First-principles data

formula & symmetry & case & theory & vacuum work function [eV] \\
\hline
CoPt₅ & P6̄2m, no. 189 & (101̄0) face, 12.3-Å-thick slab & r²SCAN & 5.2 \\